Q: What does LDA give for HfWV2O8 (Cmmm) (spins alternating (010) planes)?
A: The magnetic moment is 0.00 Bohr magnetons per atom.

Task: estimate the rev-vdW-DF2 result for PtSnReS6 (P3m1).
Answer: magnetic moment 0.09 Bohr magnetons per atom

Task: estimate the PBE result for CuMnSb (I-4m2) (uniaxial [100] strain of -4.5%, laterally clamped).
Answer: magnetic moment 0.00 Bohr magnetons per atom

Q: What does PBEsol give for CoFe (R-3m) (remark: doubtful)?
A: The magnetic moment is 2.05 Bohr magnetons per atom.
Experimentally, CoFe (Pm-3m) has a saturation moment per atom of 2.4 μB (nearly complete atomic order).

Q: What does PBEsol give for SmS (Fm-3m) (-1% uniaxial strain along [110])?
A: The magnetic moment is 2.92 Bohr magnetons per atom.

Q: What does PBEsol give for Sr2MnCrO6 (P4/mmm)?
A: The magnetic moment is 0.50 Bohr magnetons per atom.

Q: What does PBEsol give for Co6TiSiGe5 (P6mm) (uniaxial strain ∥ [0001]: +1.5%)?
A: The magnetic moment is 0.04 Bohr magnetons per atom.

Task: estimate the r2SCAN result for CoVNb2O8 (Cmm2).
Answer: magnetic moment 0.00 Bohr magnetons per atom

Task: estimate the r2SCAN result for orthorhombic calcium manganite (alternating spin-up and spin-down (110) planes).
Answer: magnetic moment 0.00 Bohr magnetons per atom

Task: estimate the PBEsol result for Fe4CoPt5 (P4/mmm) (-2.25% uniaxial strain along [100]).
Answer: magnetic moment 1.50 Bohr magnetons per atom

Task: estimate the PBE result for VMnP (P4/nmm) (+3% (110) biaxial strain, out-of-plane dimension fixed) (remark: doubtful).
Answer: magnetic moment 0.36 Bohr magnetons per atom

Q: What does PBE give for MnPtTe2 (Pmma) (+2% uniaxial strain along [100])?
A: The magnetic moment is 0.81 Bohr magnetons per atom.

Q: What does PBEsol give for NiFe2 (I4/mmm)?
A: The magnetic moment is 1.88 Bohr magnetons per atom.

Q: What does PW91 give for Fe3Pd (P-6m2)?
A: The magnetic moment is 2.10 Bohr magnetons per atom.

Task: estimate the PBEsol result for GdCu5 (P6/mmm).
Answer: magnetic moment 1.21 Bohr magnetons per atom

Task: estimate the PBE+U result for Mn2SbO6 (P42/mnm).
Answer: magnetic moment 0.78 Bohr magnetons per atom

Q: What does PBEsol give for Sr2MnCoO6 (P4/mmm)?
A: The magnetic moment is 0.56 Bohr magnetons per atom.

Q: What does LDA give for CrMnPGe (Cm) (uniaxial strain ∥ [100]: -3%) (remark: doubtful)?
A: The magnetic moment is 0.00 Bohr magnetons per atom.

Task: estimate the PBE result for CeCo3Ag2 (P6/mmm) (remark: doubtful).
Answer: magnetic moment 0.50 Bohr magnetons per atom

Q: What does WC give for MnFePdNi (Pmm2)?
A: The magnetic moment is 1.80 Bohr magnetons per atom.

Q: What does vdW-DF-C09 give for Fe2PtNi5 (Pmm2)?
A: The magnetic moment is 1.17 Bohr magnetons per atom.

Q: What does HSE06 give for nickel niobate (P-1)?
A: The magnetic moment is 0.22 Bohr magnetons per atom.

Task: estimate the r2SCAN result for Fe5CuSe6 (R-3) (+1.5% biaxial strain in the (0001) plane).
Answer: magnetic moment 1.28 Bohr magnetons per atom

Task: estimate the PBEsol result for Mn3CoN (R3m).
Answer: magnetic moment 0.78 Bohr magnetons per atom

Q: What does PBE give for TiAu2 (I4/mmm)?
A: The magnetic moment is 0.11 Bohr magnetons per atom.

Task: estimate the PBE result for Hf2Ti3Ni3Ga (P63/mcm).
Answer: magnetic moment 0.00 Bohr magnetons per atom

Task: estimate the PBE result for Ru3HgC (Pm-3m) (-1% uniaxial strain along [110]) (remark: doubtful).
Answer: magnetic moment 0.15 Bohr magnetons per atom

Q: What does rev-vdW-DF2 give for MoVTe2Se2 (P3m1) (+1.5% biaxial strain parallel to (0001))?
A: The magnetic moment is 0.13 Bohr magnetons per atom.

Q: What does WC give for FePt3Pd2 (Pmmm)?
A: The magnetic moment is 0.65 Bohr magnetons per atom.

Task: estimate the HSE06 result for InCrBr3 (P21/c).
Answer: magnetic moment 0.80 Bohr magnetons per atom

Task: estimate the PBE result for NiCr2Se4 (Fd-3m) (uniaxial strain ∥ [001]: -0.75%) (remark: doubtful).
Answer: magnetic moment 0.63 Bohr magnetons per atom

Task: estimate the AM05 result for double perovskite La2CrFeO6 (R-3) (uniaxial strain ∥ [0001]: -2%) (remark: not the ground state).
Answer: magnetic moment 0.74 Bohr magnetons per atom